| Compound | System | Theory | Remark | TS bond length of the new As-Si bond [angstrom] | TS bond length of the new H-Cl bond [angstrom] | Saddle-point distance R(As···H) of the bond broken in the reaction [angstrom] | Saddle-point distance R(Si···Cl) of the bond broken in the reaction [angstrom] |
|---|---|---|---|---|---|---|---|
| Cl/Si(110) | reaction AsH3(g) + Cl* → AsH2* + HCl(g) (exchange with a surface group; the two bonds swap partners) at a surface Si atom, in-plane supercell area of 1.25 nm² | r²SCAN+rVV10 | includes the strain of a crowded layer | 2.49 | 1.35 | 2.00 | 2.92 |